clean Ge(100)-p(2×2) buckled-dimer surface after addition of 4.7 F atoms per nm², recoil ejection of GeF from the surface, individual trajectory after a 6.046 eV surface-normal kick toward the vacuum on GeF as a whole, linked to the slab by 3 Ge–Ge bonds, its Ge located 1.64 Å below the uppermost atom, 1.28 nm² cell at 0 K by r2SCAN molecular dynamics -> potential energy gain after 165.71 fs 4.53 eV, potential energy gain after 208.21 fs 4.71 eV
ZnEt2 adsorbed on diamond(111), with one H on each top C atom, coverage 1.14 per nm², intact by r2SCAN+rVV10 -> distortion energy of the surface on adsorption 0.00 eV, adsorbate distortion energy 0.01 eV, interaction energy (E_int) of the distorted fragments, adsorbate and surface -0.48 eV, E_ads,nl (nonlocal dispersion part of the adsorption energy) -0.37 eV
CH3N* → CH2N* + H* on Al/Cu-terminated η2-CuAl(001) (axes b < c < a) by rev-vdW-DF2 (remark: not checked against measurements) -> reaction energy for separately adsorbed reactants and products 0.23 eV
β-ZrF4(100) with one added ZrF4 unit, reaction Zr* + 4 F* + 2 iPrOH(g) → ZrF2(OiPr)2(g) + 2 HF(g) at the added Zr atom (originally bonded to 6 F), 1.54 nm² cell by HSE06-D3(BJ)//r2SCAN+rVV10 (remark: r2SCAN+rVV10 missed its lab check on which materials etch) -> energy change of the overall reaction per etched atom 2.28 eV
wurtzite GaN (P63mc, #186), Ca-Li pair (Ca_Ga–Li_Ga), charge -2, spin 1/2, about Cs symmetry, nucleus: N with 2 Ga at 1.90 Å, 1 Li at 2.07 Å and 1 Ca at 2.19 Å, with the most spin by DFT-HSE06 -> smallest-magnitude principal value of the ¹⁴N hyperfine tensor -9.42 MHz, ¹⁴N HFC principal value A_ii (second largest in magnitude) -9.43 MHz, largest-magnitude principal component of the nitrogen-14 hyperfine interaction 104 MHz, part of the ¹⁴N hyperfine constant a_iso due to core-electron spin polarization -38.0 MHz
the gas-phase ligand exchange WH3(O)F + AlH3 → WH4(O) + AlH2F by ωB97X-D3(BJ) -> r(W–F) of the reacting bond in the first reactant 1.87 angstrom, MBO of the reacting W–F bond in reactant 1 0.95, atomic charge of W in the first reactant from Hirshfeld population analysis 0.67 e, d(Al–H) of the reacting bond in the second reactant 1.59 angstrom, BO_Mayer(Al–H) of the reacting bond in reactant 2 0.95, aluminum partial charge in reactant 2 (Hirshfeld scheme) 0.49 e
dissociation of adsorbed HCOOH to adsorbed HCO and OH on the Mo(110) surface with CO preadsorbed at a coverage of 10.7 nm⁻², supercell area of 1.12 nm² by r2SCAN+rVV10//rev-vdW-DF2 (remark: the same calculation in rev-vdW-DF2 missed its lab check on clean surfaces' barriers; the barrier may be too high, as the path starts above the reactants' lowest state; any barrier to entering the layer is left out) -> apparent activation energy relative to the gas-phase reactant -0.24 eV
amorphous In-Ga mixed oxide with a molar In-to-Ga ratio of 1:5, Ga atom (with a share of the trapped electrons; neighbours O at 1.88 and 1.92 Å; H at 1.84 Å; nearest metal In at 2.62 Å; 1.84 Å from the defect) at an O vacancy holding one H (charge -1; as H on metal; the missing O was bonded to 3 Ga; nearest metals Ga at 1.9 Å, Ga at 2.1 Å, Ga at 2.2 Å, Ga at 3.2 Å and Ga at 3.3 Å) by DFT-r2SCAN (remark: such values missed their lab check; a learned potential made the glass; metals trap two of the electrons, and in HSE06 such forms are almost never as stable as charge +1; the sign means little, as η is near 1) -> ⁷¹Ga quadrupole coupling constant (C_Q) 24.0 MHz, asymmetry η_Q of the quadrupole coupling tensor 0.96
amorphous In-Ga-Zn oxide (In:Ga:Zn = 2:1:3), O atom (bonded to 2 In and 2 Zn; 2.54 Å from the defect) at two interstitial H from a split H2 (charge 0; as one H on metal and a hydroxyl; the metals nearest to either H are Zn at 1.7 Å, Zn at 1.8 Å, Zn at 2.2 Å, In at 2.6 Å and In at 2.8 Å) by LAK on r2SCAN geometries (remark: such values missed their lab check; a learned potential made the glass) -> NQCC C_Q for ¹⁷O 1.84 MHz
formation of RhH(Me-amd)(SH)(CO)2 from Rh(Me-amd)(CO)2 and H2S by gas-phase oxidative addition, Me-amd: N,N'-dimethylacetamidinate by PBE0-D3(BJ)//ωB97X-D3(BJ) (remark: the same calculation in ωB97M-V missed its lab check on activation energies) -> enthalpic barrier at 298 K from infinitely separated reactants along the singlet reaction path 60.0 kJ/mol
reactant complex of the gas-phase protolysis W((CH3)3CN)2(N(CH3)2)2 + N2H4 → W((CH3)3CN)2(N(CH3)2)(NH2NH) + HN(CH3)2, spin singlet by PBE0-D3(BJ)//ωB97X-D3(BJ) (remark: not checked against measurements) -> ΔH_298 with respect to the isolated reactants -22.9 kJ/mol
HfO2 (Pca21), La on Hf's site next to Y on Hf's site, charge -1, spin 1/2, about C1 symmetry, nucleus: O with 1 O at 2.12 Å, 3 Hf at 2.18 to 2.23 Å and 1 Y at 2.40 Å, 2.12 Å from the atom with the most spin by DFT-HSE06 (remark: this charge is never the stable one; the electron may be partly the host's own) -> isotropic ¹⁷O HFCC -65.8 MHz, axial component of the ¹⁷O hyperfine tensor, (A∥ − A_iso)/2 -58.9 MHz, ¹⁷O quadrupole coupling constant -5.67 MHz, asymmetry of the EFG tensor 0.47, integrated spin magnetization in the atom's Voronoi volume 0.356 electrons, net s-electron spin within the atom's projector augmented-wave sphere 0.010 electrons
amorphous Ga2O3, O atom (neighbours Ga at 1.87 Å (which has 4 O), Ga at 1.87 Å (4 O), Ga at 2.10 Å (4 O); 2.22 Å from the defect) at an O vacancy holding one H (charge -1; as H on metal; the missing O was bonded to 3 Ga; nearest metals Ga at 2.0 Å, Ga at 2.0 Å, Ga at 2.6 Å, Ga at 2.7 Å and Ga at 3.0 Å) by LAK ΔSCF on r2SCAN geometries (remark: not checked against measurements; a learned potential made the glass; metals trap two of the electrons; without the cell's charged background, about 0.2 eV higher per unit of positive charge) -> O 1s binding energy relative to the average for oxygen in the defect-free film -0.74 eV
Nb (Im-3m, #229), diffusion of Nb-site Ru via Nb vacancies, path: the lowest for long-range travel by DFT-r2SCAN (remark: a loosely converged saddle; an unconfirmed saddle; the same calculation in PBEsol missed its lab check) -> volume of migration, defined as +∂E_m/∂p 0.6 Å³, dE_m/dε for in-plane biaxial strain, (110) plane (ε > 0 in tension, min. over orientations) -51 meV/%, dE_m/dε for in-plane biaxial strain, (110) plane (ε > 0 in tension, max. over orientations) 45 meV/%, slope of the hopping barrier versus tensile strain for uniaxial loading along [100] -2 meV/%
adsorbate-free monoclinic WO3(001) surface, ordered monolayer of the carboxylic acid C12H25NO2 (R-COOH → RCOO* + H*, R = 11-aminoundecyl, H* on a surface anion) by optB88-vdW on rev-vdW-DF2 geometries (remark: not checked against measurements; a small difference, which magnifies errors; at one density or more, protons moved, so the layer isn't quite the equation's product) -> reaction energy ΔE_r per molecule inserted into the monolayer (from 1.84 to 3.69 molecules/nm², negative if downhill) -2.9 eV
reaction H2* → 2 H* on Al/Rh-terminated RhAl(110) precovered with 8.9 CH3 per nm², supercell area of 1.01 nm² by harmonic transition-state theory on r2SCAN+rVV10//rev-vdW-DF2 (remark: the same calculation in rev-vdW-DF2 missed its lab check on clean surfaces' barriers; getting through the layer probably has a higher barrier) -> log10 of the rate constant of the forward reaction in s⁻¹ at 200 °C 8.0, log10 of the rate constant of the forward reaction in s⁻¹ at 300 °C 8.3, log10 of the rate constant of the forward reaction in s⁻¹ at 400 °C 8.5, log₁₀(k_−1/s⁻¹), reverse step, per site with θ = 1 for each reacting adsorbate, T = 300 °C 7.9, log10 of the probability of reaction per impinging gas molecule at 300 °C, provided the layer does not block it -3.5
amorphous Ga-Zn oxide (Ga:Zn = 1:1), Ga atom (neighbours O at 1.84, 1.85 and 1.93 Å; H at 1.71 Å; nearest metal Ga at 2.86 Å; 1.71 Å from the defect) at an O vacancy holding two H (charge +2; as one H on metal and a hydroxyl; the missing O was bonded to 2 Ga and 1 Zn; nearest metals Ga at 1.9 Å, Ga at 1.9 Å, Ga at 3.5 Å, Zn at 3.8 Å and Ga at 3.8 Å) by HSE06 ΔSCF on r2SCAN geometries (remark: not checked against measurements; a learned potential made the glass; includes a lasting rearrangement of the glass; without the cell's charged background, about 0.2 eV higher per unit of positive charge) -> Ga 2p binding energy relative to the average for gallium in the defect-free film 0.70 eV
SiO2(101) (α-cristobalite, 4.9 single silanols/nm²), band of the Si-O stretch of O bonded to Si and Zr (mixed with the Zr-O stretch of O bonded to Si and Zr; one mode per cell) at the reacting site after the step O-SiMe3* + ZrCl4 → O-ZrCl3* + SiMe3Cl (earlier: SiMe3(NMe2) binds at O-H and loses NMe2 as HNMe2), 1.6 nm² surface cell by DFT-PBEsol (remark: such values missed their lab check in r2SCAN+rVV10; the product may have lower forms) -> harmonic normal-mode frequency 988 cm-1
lithium and hafnium co-doped zinc blende AlN, 12.5 at.% Li and 25 at.% Hf on the cation sublattice, zero stress, one Al30Hf12Li6N48 special quasirandom structure (SQS) by DFT-PBEsol (remark: not checked against measurements) -> ΔE relative to wurtzite 146.7 meV per formula unit
van der Waals bilayer of WSSe in AbA BcB registry with the S sides of its two S-W-Se layers facing each other, out-of-plane pressure of 4 GPa, stacking labeled bottom to top, anions in uppercase by optB86b-vdW (remark: not checked against measurements; sensitive to the choice of valence shells) -> interlayer distance between facing atomic planes 2.701 angstrom
N on As's site with added H near the interface of Al2O3 on As-terminated In0.5Ga0.5As(001), interface 1 (Al2O3 on the upper As-terminated In0.5Ga0.5As(001) face), 3.8 Å into the In0.5Ga0.5As by HISS (remark: one site in one model; a metastable level in HSE06; the same calculation in HSE06 missed its lab check) -> ε(+1/0) − E_VBM, In0.5Ga0.5As 0.84 eV
Ni2Si (Pnma, #62), interstitial S (S_i) diffusion, highest TS for 3D diffusion, S coordination: 5 Ni + 2 Si, off-lattice host Ni by DFT-r2SCAN -> shortest sulfur-nickel distance 2.01 angstrom, shortest sulfur-silicon distance 2.12 angstrom, distance from S to the nearest ideal Ni lattice site (vacant) 1.32 angstrom, jump length of S 2.23 angstrom
surface-hydroxylated α-Al2O3(0001) with bridge-bonded OH at an areal density of 15.3 nm⁻², band of the antisymmetric Si-O stretch of O bonded to C and Si (one mode per cell) at the reacting site after the step O-H* + SiPh(OMe)3 → O-SiPh(OMe)2* + MeOH, 1.4 nm² surface cell by r2SCAN+rVV10 (remark: the product may have lower forms) -> average length of the stretching bonds 1.653 angstrom, k_∥ (Cartesian, interatomic, along the bond) 22.0 eV/Å², contribution of the assigned motion to the band 66 %
amorphous In-Ga-Zn oxide (In:Ga:Zn = 1:3:6), Zn atom (bonded to 4 O; 2.99 Å from the defect) at interstitial H (charge -1; as a hydroxyl; nearest metals Zn at 2.6 Å, Zn at 2.6 Å, Zn at 2.6 Å, Ga at 2.6 Å and Zn at 2.8 Å) by LAK on r2SCAN geometries (remark: such values missed their lab check; a learned potential made the glass; it may ionize in a larger cell; metals trap two of the electrons, and in HSE06 such forms are almost never as stable as charge +1; includes a lasting rearrangement of the glass) -> ⁶⁷Zn NMR quadrupolar coupling parameter C_Q 23.7 MHz